First-principles data

formula, case, functional, remark, result
gaseous AlHEt2, name: diethylhydridoaluminium, ωB97M-V without VV10//ωB97X-D3(BJ), -, μ_tot 0.67 D
gaseous OsBr, name: osmium monobromide, ωB97M-V without VV10//ωB97X-D3(BJ), -, μ_tot 2.85 D
gaseous CrO2I2, -, PBE0-D3(BJ), -, "molecular dipole 1.58 D; ε_HOMO -8.12 eV; calculated E_LUMO − E_HOMO 3.33 eV; zero-point vibrational energy 23.5 kJ mol⁻¹; molar entropy under standard conditions of pressure, 298 K 364 J/(mol K); ω of the strongest IR band (harmonic) 1123 cm-1"
gaseous BOBr, name: bromooxoboron, ωB97M-V without VV10//ωB97X-D3(BJ), -, μ_tot 3.03 D
isolated neutral Mo–Au diatomic system, "lowest electronic state found, positive when Au carries the partial positive charge", scalar-relativistic r2SCAN, -, dipole moment with the atoms 1.4 Å apart -0.62 D; dipole moment with the atoms 1.5 Å apart -2.10 D; dipole moment with the atoms 1.6 Å apart -1.39 D; dipole moment with the atoms 1.8 Å apart -0.95 D; dipole moment with the atoms 2 Å apart -1.20 D; dipole moment with the atoms 2.2 Å apart -1.73 D
isolated neutral Ru–Re diatomic system, "lowest electronic state found, positive when Re carries the partial positive charge", scalar-relativistic r2SCAN, -, dipole moment with the atoms 0.8 Å apart 0.20 D; dipole moment with the atoms 0.9 Å apart 0.07 D; dipole moment with the atoms 1 Å apart -0.12 D; dipole moment with the atoms 1.1 Å apart -0.22 D; dipole moment with the atoms 1.2 Å apart -0.35 D; dipole moment with the atoms 1.3 Å apart -0.29 D
gaseous Fe(dmae)3, dmae: 2-dimethylaminoethoxo, PBE0-D3(BJ), -, "molecular dipole 0.96 D; ε_HOMO -6.04 eV; calculated E_LUMO − E_HOMO 4.71 eV; zero-point vibrational energy 1141.1 kJ mol⁻¹; molar entropy under standard conditions of pressure, 298 K 677 J/(mol K); ω of the strongest IR band (harmonic) 1157 cm-1"
gaseous C2F4, name: tetrafluoroethylene, ωB97M-V without VV10//ωB97X-D3(BJ), -, μ_tot 0.00 D; mean electronic polarisability at zero frequency 4.42 Å^3
gaseous AsCl2(OMe), -, PBE0-D3(BJ), -, "molecular dipole 1.31 D; ε_HOMO -8.55 eV; calculated E_LUMO − E_HOMO 7.11 eV; zero-point vibrational energy 118.1 kJ mol⁻¹; molar entropy under standard conditions of pressure, 298 K 363 J/(mol K); ω of the strongest IR band (harmonic) 1080 cm-1"
isolated neutral Ca–W diatomic system, "lowest electronic state found, positive when W carries the partial positive charge", scalar-relativistic r2SCAN, -, dipole moment with the atoms 0.7 Å apart 0.12 D; dipole moment with the atoms 0.8 Å apart 1.27 D; dipole moment with the atoms 0.9 Å apart 0.18 D; dipole moment with the atoms 1 Å apart 0.13 D; dipole moment with the atoms 1.1 Å apart 0.38 D; dipole moment with the atoms 1.2 Å apart 0.24 D
isolated neutral Ca–Cs diatomic system, "lowest electronic state found, positive when Cs carries the partial positive charge", scalar-relativistic r2SCAN, -, dipole moment with the atoms 1.2 Å apart 1.06 D; dipole moment with the atoms 1.3 Å apart -0.43 D; dipole moment with the atoms 1.4 Å apart -0.29 D; dipole moment with the atoms 1.5 Å apart -0.69 D; dipole moment with the atoms 1.6 Å apart -0.03 D; dipole moment with the atoms 1.8 Å apart 0.97 D
gaseous Si(CH3)2(N(CH3)2)(OSiF(OSiH3)2), -, ωB97X-D3(BJ), -, μ_tot 3.14 D
isolated neutral H–Pb diatomic system, "lowest electronic state found, positive when Pb carries the partial positive charge", scalar-relativistic r2SCAN, -, dipole moment with the atoms 0.07 Å apart 0.01 D; dipole moment with the atoms 0.1 Å apart 0.02 D; dipole moment with the atoms 0.125 Å apart 0.04 D; dipole moment with the atoms 0.15 Å apart 0.04 D; dipole moment with the atoms 0.2 Å apart 0.03 D; dipole moment with the atoms 0.25 Å apart 0.00 D
isolated neutral Ga–Au diatomic system, "lowest electronic state found, positive when Au carries the partial positive charge", scalar-relativistic r2SCAN, -, dipole moment with the atoms 1.4 Å apart -0.41 D; dipole moment with the atoms 1.5 Å apart -0.25 D; dipole moment with the atoms 1.6 Å apart -0.18 D; dipole moment with the atoms 1.8 Å apart -0.25 D; dipole moment with the atoms 2 Å apart -0.57 D; dipole moment with the atoms 2.2 Å apart -1.10 D
gaseous Sr(triaz)2, "triaz: 1,3-diisopropyltriazenido", PBE0-D3(BJ), -, "molecular dipole 0.00 D; ε_HOMO -5.80 eV; calculated E_LUMO − E_HOMO 5.07 eV; zero-point vibrational energy 1064.9 kJ mol⁻¹; molar entropy under standard conditions of pressure, 298 K 730 J/(mol K); ω of the strongest IR band (harmonic) 1419 cm-1"
gaseous GaCl3(CO), -, PBE0-D3(BJ), -, "molecular dipole 2.79 D; ε_HOMO -9.13 eV; calculated E_LUMO − E_HOMO 6.61 eV; zero-point vibrational energy 28.4 kJ mol⁻¹; molar entropy under standard conditions of pressure, 298 K 393 J/(mol K); ω of the strongest IR band (harmonic) 445 cm-1"
an isolated pair of neutral F and Xe atoms, "lowest electronic state found, positive if the Xe end is positive", scalar-relativistic r2SCAN, -, dipole moment with the atoms 1.1 Å apart -0.73 D; dipole moment with the atoms 1.2 Å apart -0.93 D; dipole moment with the atoms 1.3 Å apart -0.94 D; dipole moment with the atoms 1.4 Å apart -0.75 D; dipole moment with the atoms 1.5 Å apart -0.35 D; dipole moment with the atoms 1.6 Å apart 0.19 D
gaseous Ru(CO)4(PMe3), -, PBE0-D3(BJ), -, "molecular dipole 5.46 D; ε_HOMO -6.27 eV; calculated E_LUMO − E_HOMO 5.54 eV; zero-point vibrational energy 388.9 kJ mol⁻¹; molar entropy under standard conditions of pressure, 298 K 539 J/(mol K); ω of the strongest IR band (harmonic) 2044 cm-1"
an isolated pair of neutral H and Co atoms, "lowest electronic state found, positive if the Co end is positive", scalar-relativistic r2SCAN, -, dipole moment with the atoms 0.6 Å apart 1.15 D; dipole moment with the atoms 0.7 Å apart 1.22 D; dipole moment with the atoms 0.8 Å apart 1.24 D; dipole moment with the atoms 0.9 Å apart 1.42 D; dipole moment with the atoms 1 Å apart 1.79 D; dipole moment with the atoms 1.1 Å apart 1.93 D
gaseous Cu(PF3), name: (trifluorophosphine)copper, ωB97M-V without VV10//ωB97X-D3(BJ), -, μ_tot 1.84 D
gaseous MnO(OH)2, name: dihydroxooxomanganese, ωB97M-V without VV10//ωB97X-D3(BJ), -, μ_tot 1.53 D
gaseous Ru(allyl)I, name: (allyl)iodoruthenium, ωB97M-V without VV10//ωB97X-D3(BJ), -, μ_tot 5.04 D
gaseous P(OH)3, name: trihydroxyphosphine, ωB97M-V without VV10//ωB97X-D3(BJ), -, μ_tot 1.79 D
an isolated pair of neutral Na and Cs atoms, "lowest electronic state found, positive if the Cs end is positive", scalar-relativistic r2SCAN, the basis may hold a barely bound electron too tightly, dipole moment with the atoms 0.35 Å apart -0.04 D
gaseous CpH, name: cyclopentadiene, ωB97M-V without VV10//ωB97X-D3(BJ), -, μ_tot 0.45 D; mean electronic polarisability at zero frequency 8.54 Å^3
isolated neutral N–Ru diatomic system, "lowest electronic state found, positive when Ru carries the partial positive charge", scalar-relativistic r2SCAN, -, dipole moment with the atoms 1 Å apart -2.07 D; dipole moment with the atoms 1.1 Å apart -1.34 D; dipole moment with the atoms 1.2 Å apart -0.58 D; dipole moment with the atoms 1.3 Å apart 0.16 D; dipole moment with the atoms 1.4 Å apart 0.86 D
isolated neutral B–W diatomic system, "lowest electronic state found, positive when W carries the partial positive charge", scalar-relativistic r2SCAN, -, dipole moment with the atoms 1.6 Å apart 2.55 D; dipole moment with the atoms 1.8 Å apart 2.92 D
gaseous SnCl3(OiPr), -, PBE0-D3(BJ), -, "molecular dipole 2.24 D; ε_HOMO -8.56 eV; calculated E_LUMO − E_HOMO 5.91 eV; zero-point vibrational energy 266.9 kJ mol⁻¹; molar entropy under standard conditions of pressure, 298 K 467 J/(mol K); ω of the strongest IR band (harmonic) 1142 cm-1"
gaseous CrO2Cl2, -, ωB97X-D3(BJ), -, μ_tot 0.34 D
gaseous V(O)H, name: hydridooxovanadium, ωB97M-V without VV10//ωB97X-D3(BJ), -, μ_tot 4.50 D
gaseous ZrCl3(NCO), -, PBE0-D3(BJ), -, "molecular dipole 0.19 D; ε_HOMO -9.39 eV; calculated E_LUMO − E_HOMO 6.72 eV; zero-point vibrational energy 44.7 kJ mol⁻¹; molar entropy under standard conditions of pressure, 298 K 410 J/(mol K); ω of the strongest IR band (harmonic) 2347 cm-1"
gaseous Ni(CH2CHCH2)(SiH3), -, ωB97X-D3(BJ), -, μ_tot 3.57 D